Calculated properties

With r2SCAN+rVV10, we obtain for Fm-3m Cu(110) on R-3 ZnSnF6(01-12), fit 2 (remark: this method failed a lab check: work of separation) an interface separation energy of 0.502 J/m^2.